{"compound": "K2LaUS4", "space_group": "P2/m", "method": "r2SCAN+rVV10", "5f-projected electron count per U site in the occupied bands": 3.1, "normalized first moment of the occupied U 5f projected density of states about the VBM [eV]": -0.48, "3p-projected electron count per S site in the occupied bands": 4.8, "normalized first moment of the occupied S 3p projected density of states about the VBM [eV]": -3.73}